First-principles data

Si0.5Ge0.5(100)-(2×1):Cl with one Cl per dimer atom, surface Si atom (bonded to Cl and Ge, and to 2 O of the adsorbate; 1.4 Å below the adsorbate-free surface's top heavy atom) beside reacted O2 (split into 2 × O (on Si)), 0.82 nm⁻² coverage by r2SCAN on r2SCAN+rVV10 geometries (remark: one random arrangement of the alloy; other products may be lower) → Bader charge on Si in the ground state 2.48 e, q_Bader(Si) with the core hole (hole charge included) 2.19 e
dehydrated a-SiO2 surface carrying free OH groups (1.4 per nm²) alongside strained, exposed Si atoms, surface Si atom (bonded to 4 O, and to N of the adsorbate; 1.4 Å below the adsorbate-free surface's top heavy atom) beside intact adsorbed Sn(NMe2)4, 0.69 nm⁻² coverage by r2SCAN on r2SCAN+rVV10 geometries (remark: one small patch, and a learned potential made the glass; the surface is metastable, as it has a lower form) → Bader charge on Si in the ground state 3.20 e, q_Bader(Si) with the core hole (hole charge included) 3.23 e
adsorbate-free β-Si3N4(0001), surface Si atom (bonded to 3 N, and to O of the adsorbate; 0.3 Å below the adsorbate-free surface's top heavy atom; Si-N 1.62 to 1.78 Å, Si-adsorbate O 1.69 Å; one of 2 alike) beside reacted dicobalt hexacarbonyl tert-butylacetylene (split into C12H9Co2O6 (on N and Si) and H (on N)), 0.67 nm⁻² coverage by r2SCAN on r2SCAN+rVV10 geometries (remark: the surface is metastable, as it has a lower form; other products may be lower) → Bader charge on Si in the ground state 3.09 e, q_Bader(Si) with the core hole (hole charge included) 3.10 e, range of initial-state Si 2p3/2 core-level shifts among like atoms (max − min) 0.22 eV
ZrO2(001) (monoclinic, clean surface), Si atom (in C3H9Si; bonded to 3 C, and to O of the surface) of reacted SiMe3Cl (split into C3H9Si (on O) and Cl (on Zr)), 0.93 nm⁻² coverage by r2SCAN on r2SCAN+rVV10 geometries (remark: the surface is metastable, as it has a lower form; other products may be lower) → Bader charge on Si in the ground state 2.89 e, q_Bader(Si) with the core hole (hole charge included) 2.20 e, extra electrons in the adsorbate's Bader volumes with the core hole relative to the ground state (overestimate of charge transfer) 0.26
4H-SiC [P63mc], B on C's site next to Be on Si's site, 4H polytype, charge -1, on the C site with 4 Si at 1.89 Å and the Si site with 4 C at 1.89 to 1.90 Å, atom: Si with 3 C at 1.87 to 1.91 Å and 1 B at 1.92 Å, 1.9 Å from the defect by r2SCAN → ground-state Bader charge of Si 2.61 e, change in Si Bader charge relative to the perfect crystal -0.13 e
clean Si(100)-p(2×2) with buckled dimers, surface Si atom (bonded to 3 Si, and to Cl of the adsorbate; 0.3 Å below the adsorbate-free surface's top heavy atom; one of 2 alike) beside reacted WCl5 (split into Cl3W (on Si) and 2 × Cl (on Si)), 0.85 nm⁻² coverage by r2SCAN on r2SCAN+rVV10 geometries (remark: other products may be lower) → Bader charge on Si in the ground state 0.62 e, q_Bader(Si) with the core hole (hole charge included) -0.48 e, range of initial-state Si 2p3/2 core-level shifts among like atoms (max − min) 0.07 eV
cubic Y2O3 [Ia-3, cubic], complex of silicon at the yttrium position and hafnium at the yttrium position, charge -2, on the Y site with 6 O at 2.25 to 2.33 Å and the Y site with 6 O at 2.28 Å, atom: Si with 2 O at 1.77 to 1.81 Å, part of the defect by r2SCAN → ground-state Bader charge of Si 0.57 e
bare (010) surface of NiSi (space group Pnma, b < a and b < c), surface Si atom (bonded to 4 Ni and Si, and to W of the adsorbate; level with the adsorbate-free surface's top heavy atom) beside reacted WCl5 (split into Cl4W (on Ni and Si) and Cl (on Si)), 0.89 nm⁻² coverage by r2SCAN on r2SCAN+rVV10 geometries (remark: the thin slab distorts; the surface is metastable, as it has a lower form; other products may be lower) → Bader charge on Si in the ground state 0.26 e, q_Bader(Si) with the core hole (hole charge included) -0.59 e
bare anatase TiO2(101), Si atom (in ClH2Si; bonded to 2 H and Cl, and to O of the surface) of reacted SiH2Cl2 (split into ClH2Si (on O and Ti) and Cl (on Ti)), coverage 0.86 per nm² by r2SCAN on r2SCAN+rVV10 geometries (remark: other products may be lower) → Bader charge on Si in the ground state 2.82 e, q_Bader(Si) with the core hole (hole charge included) 2.28 e, extra electrons in the adsorbate's Bader volumes with the core hole relative to the ground state (overestimate of charge transfer) 0.32
monoclinic HfO2(-111) hydroxylated to 2.3 bridged and 2.3 terminal OH groups/nm², Si atom (bonded to 2 H and N, and to 2 O of the surface) of intact adsorbed SiH3(NMe2), 0.76 nm⁻² coverage by r2SCAN on r2SCAN+rVV10 geometries → Bader charge on Si in the ground state 2.93 e, q_Bader(Si) with the core hole (hole charge included) 2.40 e, extra electrons in the adsorbate's Bader volumes with the core hole relative to the ground state (overestimate of charge transfer) 0.66
fluorinated wurtzite ZnO(10-10), with 11.9 F per nm², Si atom (in Cl3Si; bonded to 3 Cl, and to O of the surface) of reacted SiCl4 (split into Cl3Si (on O) and Cl (on Zn)), coverage 0.75 per nm² by r2SCAN on r2SCAN+rVV10 geometries (remark: the surface is metastable, as it has a lower form; other products may be lower) → Bader charge on Si in the ground state 2.99 e, q_Bader(Si) with the core hole (hole charge included) 2.63 e, extra electrons in the adsorbate's Bader volumes with the core hole relative to the ground state (overestimate of charge transfer) 0.32
clean (100)-oriented TiN surface, Si atom (in Cl2Si; bonded to 2 Cl, and to N and Ti of the surface) of the adsorbed product of the step SiCl3* → SiCl2* + Cl* (earlier: Si2Cl6 dissociates at its bond to SiCl3; SiCl3 = trichlorosilyl), 0.86 nm⁻² coverage by r2SCAN on r2SCAN+rVV10 geometries (remark: the program warned about the relaxation's electronic state; the product may have lower forms) → Bader charge on Si in the ground state 1.66 e, q_Bader(Si) with the core hole (hole charge included) 1.20 e, extra electrons in the adsorbate's Bader volumes with the core hole relative to the ground state (overestimate of charge transfer) 1.02
(0001) surface of ruthenium with every fcc hollow occupied by one hydrogen atom, Si atom (in a molecule with no bond to the surface; bonded to 2 N and 2 C) of intact adsorbed SiMe2(NMe2)2, 0.99 nm⁻² coverage by r2SCAN on r2SCAN+rVV10 geometries (remark: at best metastable, as a reacted form is lower; the hole is probably overscreened in this small cell) → q_Bader(Si) with the core hole (hole charge included) 2.44 e, extra electrons in the adsorbate's Bader volumes with the core hole relative to the ground state (overestimate of charge transfer) 0.27
HfZrO4 [Pc, monoclinic], complex of silicon at the hafnium position and magnesium at the hafnium position, polar orthorhombic phase, Hf and Zr in alternate (001) planes, charge -2, atom: Si with 4 O at 1.60 to 1.69 Å and 1 Zr at 2.92 Å, part of the defect by r2SCAN → ground-state Bader charge of Si 3.16 e
AlN [F-43m], Si on N's site at the intrinsic stacking fault on (111), charge -1 by r2SCAN (VASP) → Bader charge on Si at the site closest to the fault plane -2.7 e, d_min(Si–Al) at the site closest to the fault plane 2.186 Å, off-center displacement of Si at the site closest to the fault plane 0.01 Å, Bader charge on Si in the bulk-like region far from the fault -2.6 e, shortest Si–Al bond length far from the fault 2.188 Å, off-center displacement of Si far from the fault 0.00 Å
clean Ge(100)-p(2×2) with buckled dimers, Si atom (bonded to 3 H and N; one of 3 alike) of intact adsorbed trisilylamine, 0.78 nm⁻² coverage by r2SCAN on r2SCAN+rVV10 geometries (remark: at best metastable, as a reacted form is lower) → Bader charge on Si in the ground state 2.71 e, q_Bader(Si) with the core hole (hole charge included) 1.91 e, extra electrons in the adsorbate's Bader volumes with the core hole relative to the ground state (overestimate of charge transfer) 0.27, range of initial-state Si 2p3/2 core-level shifts among like atoms (max − min) 0.09 eV